Computed values

| Crystal | Space group | Case | Theory | Energy above the parent crystal of the most favorable other chemical ordering, from a machine-learning interatomic potential in cells optimized by it and not by DFT (smallest cells, or any if clearly below the parent) [meV per atom] |
|---|---|---|---|---|
| NiSn(BO3)2 | R-3 | pair: Ni Sn | a learned potential | 30 |